First-principles data

At the LAK on r2SCAN geometries level, an O atom (bonded to 2 In and 1 Ga; 3.04 Å from the defect) at an O vacancy (charge +2; the missing O was bonded to 3 In and 1 Ga; nearest metals In at 2.1 Å, Ga at 2.1 Å, In at 2.4 Å, In at 2.7 Å and Ga at 3.1 Å) in amorphous In-Ga oxide (In:Ga = 2:1) (remark: such values missed their lab check; a learned potential made the glass) shows a ¹⁷O QCC (C_Q) of 4.02 MHz. According to DFT-PBEsol, interstitial P in wurtzite AlN (P63mc) (in the lowest form on its migration path) (remark: not checked against measurements) has a relaxation volume ΔV_rel of the -1 charge state, Fermi energy at the valence band edge of 21.2 Å³ and a defect relaxation volume in charge state -1 at EF = E_CBM of 14.6 Å³. At the ωB97M-V//ωB97X-D3(BJ) level, the gas-phase dissociation Pd(PF3)⁺ → Pd⁺ + PF3 (remark: not checked against measurements) shows an E_diss at 0 K of 1.59 eV. According to harmonic transition-state theory on optB88-vdW//rev-vdW-DF2, the dissociation of adsorbed AlH2Br into adsorbed AlHBr and H on W(110) (remark: the same calculation in rev-vdW-DF2 missed its lab check on barriers) has a log10 of the forward rate constant in s⁻¹ at 200 °C of 12.8, a log10 of the forward rate constant in s⁻¹ at 300 °C of 12.8, a log10 of the forward rate constant in s⁻¹ at 400 °C of 12.8, a log10 of the backward rate constant in site⁻¹ s⁻¹ at 300 °C and unit coverages of 11.4 and a log₁₀ of the surface reaction probability per collision from the gas phase at 300 °C of 0.0. At the PBEsol ΔSCF on r2SCAN+rVV10 geometries level, an O atom (in C2H5O; bonded to C, and to Si of the surface) of reacted Si(OEt)4 (split into C6H15O3Si (on Si) and C2H5O (on Si)) on clean Si(100)-p(2×2) with buckled dimers (coverage 0.85 per nm²) (remark: not checked against measurements; other products may be lower) shows an O 1s XPS chemical shift with respect to gaseous tetraethyl orthosilicate (O bonded to C and Si) of -0.94 eV. At the rev-vdW-DF2 level, the elementary step cyclo[C(CH2CH2)CHCHCHCH]* + O* -> cyclo[C(CHCH2)CHCHCHCH]* + OH* on the Ru(10-11) surface (remark: not checked against measurements) shows a ΔrE for separately adsorbed species of -0.15 eV. At the r2SCAN + SOC level, fcc calcium metal (Fm-3m) (remark: not checked against measurements) shows a SF, summed over both spins of 24.1 Å⁻², an average Fermi velocity of 5.64 ×10⁵ m/s and a density of states at the Fermi level of 1.27 states/(eV atom). According to optB88-vdW//rev-vdW-DF2, H2 on Hf/N-terminated HfN(100) (remark: the same calculation in rev-vdW-DF2 missed its lab check; the program warned about an electronic state) has an Ead (negative = bound) of -0.16 eV. At the r2SCAN+rVV10 level, Hf-doped wurtzite GaN with Hf on 18.8% of cation sites and charge-compensating vacancies on 6.25% of cation sites (stress-free, one quasi-random Ga36Hf9N48 cell, single domain) (remark: not checked against measurements) shows an elastic constant C11 of 283 GPa, an elastic constant C12 of 128 GPa, an elastic constant C13 of 108 GPa, an elastic constant C33 of 219 GPa and an elastic constant C44 of 75 GPa. At the DFT-r2SCAN level, a Tc dopant on a Ga site in GaN (net magnetization 2 μB (q = +2), 1 μB (q = +1)) shows a total mass-weighted distortion ΔQ (+2/+1) of 1.37 amu^½ Å and a largest shift in atomic position between the relaxed +2 and +1 charge states of 0.08 Å. According to optB88-vdW//r2SCAN+rVV10, the reaction [C6H6N]* + MoOCl4 → Cl* + [C6H6N]MoOCl3 at a full inhibitor layer of aniline (bound by aniline + OH* → C6H6N* + H2O; 4.5 per nm²) on a-Al2O3 slab with 7.2 surface OH per nm² (1.11 nm² cell) (remark: not checked against measurements; a higher saddle may lie on the way; from a constrained structure, not a true saddle; one patch of a glass that a learned potential made; the constraint may raise the top; the slab has a lower form) has a TS energy relative to separated reactants of 2.81 eV. According to LAK, Li2La2Ge3 (Cmcm) (r2SCAN structure, axes a < c < b) has a ρ₀λ product along a (constant mean free path approximation) of 61.7 ×10⁻¹⁶ Ω m², a ρ₀λ product along b (constant mean free path approximation) of 177 ×10⁻¹⁶ Ω m², a resistivity–mean free path product for transport along c, constant-λ approximation of 60.7 ×10⁻¹⁶ Ω m² and a resistivity scaling figure of merit ρλ (constant-λ approximation, from orientation-averaged σ) of 78.2 ×10⁻¹⁶ Ω m². At the DFT-r2SCAN level, N on O's site in wurtzite BeO (P63mc) shows a r_min(N–Be), charge state q = +1 of 1.70 Å and a nitrogen displacement from the lattice site in the +1 charge state of 0.18 Å. According to harmonic transition-state theory on optB88-vdW//rev-vdW-DF2, the formation of surface-bound AlCl2 and acac fragments from Al(acac)Cl2 adsorbed on the Al/Co-terminated (110) facet of CoAl (acac: acetylacetonate) (remark: the same calculation in rev-vdW-DF2 missed its lab check on barriers) has a log10 of the forward rate constant in s⁻¹ at 200 °C of 4.3, a log10 of the forward rate constant in s⁻¹ at 300 °C of 5.8, a log10 of the forward rate constant in s⁻¹ at 400 °C of 6.9, a log10 of the backward rate constant in site⁻¹ s⁻¹ at 300 °C and unit coverages of 11.3 and a log₁₀ of the surface reaction probability per collision from the gas phase at 300 °C of 0.0. At the DD-PBE0 level, an interstitial N2 molecule in amorphous In-Ga-Zn oxide (In:Ga:Zn = 1:1:2) (mean over sites beside voids, Fermi level at the conduction band minimum, against N2 gas) (remark: a learned potential made the glass; not checked against measurements; without dispersion) shows a formation energy in charge state 0 of 1.09 eV. According to LAK, CaPd2P2 (I4/mmm) (remark: not checked against measurements) has a SF, summed over both spins of 23.0 Å⁻², an average Fermi velocity of 7.02 ×10⁵ m/s and a density of states at the Fermi level of 0.345 states/(eV atom). According to r2SCAN + a Boltzmann-Landauer line model, a polycrystalline bcc Mo interconnect line with a 1 nm nonconducting liner (trench twice as deep as wide, 295 K, diffuse walls, grain length a third of the conductor's width) (remark: not checked against measurements; some of the line model's inputs missed their lab checks; the grain boundaries' resistance may not be converged) has a resistance per unit length for a 12 nm wide trench of 1640 Ω/μm. According to r2SCAN on HSE06 geometries, a vacancy of Ge in rutile GeO2 (P42/mnm) (charge -3, spin 1/2, about C1 symmetry, nucleus: O with 3 Ge at 1.87 to 1.91 Å, 2.67 Å from the atom with the most spin) (remark: in a test radical the isotropic part was over 25% off the all-electron value) has an a_iso(¹⁷O) of -2.88 MHz and a ¹⁷O anisotropic HFCC A_aniso (A∥ = A_iso + 2A_aniso) of -4.14 MHz. At the ωB97M(2)//PBE0-D3(BJ) level, the gas-phase reaction CrO2(NMe2)2 → CrO2H(NMe2) + MeN=CH2 (remark: not checked against measurements) shows an enthalpy of reaction at 298 K of 152.5 kJ/mol. At the DFT-HSE06 level, O interstitial in amorphous In2O3 (at a site where it rests at charge 0 as a peroxide ion, with O bonded to In at 2.13 Å, and O bonded to In at 2.11 Å, In at 2.17 Å) (remark: a learned potential made the glass; not checked against measurements, and a related check on crystals missed; one site in one model; includes a lasting rearrangement of the glass) shows an E(-2/0) - E_VBM of 1.58 eV. According to DFT-PBEsol, the GaAs(110)-supported Au_3 cluster (bare support) (unreacted with the surface) (remark: the same calculation in r2SCAN+rVV10 missed its lab check) has an energy of the heaped or upright form less the flat-lying form of 1.66 eV. According to optB88-vdW on rev-vdW-DF2 geometries, an ordered monolayer of the alkyne C6H10 (R-C≡CH → RCC* + ½ H2, R = butyl) on bare (0001)-oriented cobalt surface (remark: not checked against measurements; a small difference, which magnifies errors) has an incremental reaction energy per added molecule (3.81 → 4.76 nm⁻², negative if exothermic) of -2.4 eV and an incremental reaction energy per added molecule (4.76 → 5.44 nm⁻², negative if exothermic) of -1.2 eV. According to r2SCAN+rVV10, a free-standing (-111) film of 3 cation layers cut from monoclinic (P21/c) Hf0.5Zr0.5O2 (Hf and Zr in alternate planes, with 4 H2O taken up on each face per 44 Å² cell) (remark: this method missed its lab check) has a γ_surf (mean of both faces, relative to the crystal and free H2O at 0 K) of -0.40 J/m^2 and a reaction energy per H2O taken up by the bare film (negative if exothermic) of -1.252 eV. According to DFT-PBEsol, the 8-formula-unit SrHfO3 perovskite supercell with 1 Ta substituted for Hf and 1 N for O (lowest arrangement found, stress-free, space group P1, pseudocubic axes a ≤ b ≤ c) (remark: not checked against measurements) has a unit cell parameter a of 4.051 Å, a unit-cell edge length b of 4.058 Å, a lattice constant c of 4.087 Å, a cell volume divided by the number of formula units of 67.20 Å³, an average M–X–M angle between connected octahedra of 157.4 deg and a largest deviation of α, β or γ from 90° of 0.3 deg. According to harmonic transition-state theory on optB88-vdW//rev-vdW-DF2, the reaction BC* → B* + C* on Al-terminated Al3Ti(110) (remark: the same calculation in rev-vdW-DF2 missed its lab check on barriers; the saddle has no imaginary mode on a rigid slab; the surface itself rearranges) has a log10 of the forward rate constant in s⁻¹ at 200 °C of -6.7, a log10 of the forward rate constant in s⁻¹ at 300 °C of -3.3 and a log10 of the forward rate constant in s⁻¹ at 400 °C of -0.8. At the LAK level, an O vacancy in a TiN(001)/amorphous Ta2O5/TiN(001) stack (5.1 Å from the electrode's outer plane at interface 1, in the amorphous Ta2O5, at a site bonded to 3 Ta, 8.6×10¹³ per cm²) (remark: one site in one model; includes a wider rearrangement of the stack; not checked against measurements) shows an E_f at the electrode's EF (O2 molecule reference) of 6.41 eV, an E(O in the electrode on an inner N site, that N displaced towards or into the interface) − E(O at this site) of 6.96 eV, a ΔE_scav for O from this site into a N vacancy already present in the electrode (< 0 favourable) of 1.79 eV and an energy to move O from this site to the nearer interface (negative if favorable) of 2.97 eV. At the TASK on r2SCAN geometries level, P63mc ZnO containing 2.6×10²¹ cm⁻³ of I_O substitutional defects (6.25% of O sites) (periodic array of neutral dopants, at the undoped r2SCAN lattice, no spin-orbit coupling) (remark: the same calculation in HSE06 missed its lab check) shows a calculated change in Eg with doping (host-like valence edge to host-like conduction edge) of -0.309 eV. At the DFT-HSE06 level, Ta,N-codoped polar orthorhombic Hf0.5Zr0.5O2 (Pca2₁) with Ta on 3.12% of cation sites and N on 1.56% of anion sites (stress-free, one quasi-random Zr16Hf15TaO63N cell) (remark: not checked against measurements) shows an a lattice parameter of 5.255 Å, a cell parameter b of 5.041 Å and a c of 5.071 Å. According to ωB97M-V//ωB97X-D3(BJ), the gas-phase dissociative electron attachment e⁻ + BCl2(OPh) → BCl(OPh)⁻ + Cl (remark: not checked against measurements) has a thermodynamic energy threshold E_thr at 0 K of 3.98 eV. At the TASK level, interstitial oxygen near the interface between amorphous HfO2 and the underlying amorphous InGaZn4O7 (4.3 Å into the amorphous HfO2 from interface 1, bonded to 2 Hf + 1 O at charge +2, bonded to 3 Hf at charge -2) (remark: one site in one model; one charge is only metastable; the glass itself may hold the carrier; not converged with the cell's size; the same calculation in HSE06 missed its lab check) shows a (+2/+1) charge transition level above the VBM of amorphous InGaZn4O7 of -0.76 eV and a (+2/0) charge transition level above the VBM of amorphous InGaZn4O7 of -0.20 eV. According to RPBE//rev-vdW-DF2, transfer of CH2CHCHCH2 from adsorbed Ir(CH2CHCHCH2) to the Ir(111) surface, leaving an Ir adatom (remark: this method puts whole depositions too far uphill) has a ΔrE for separately adsorbed species of 1.02 eV. According to rev-vdW-DF2, MoH2Cp2 adsorbed on Si-terminated Mo3Si(110) has a Mo–H bond distance in the adsorbate of 1.85 Å.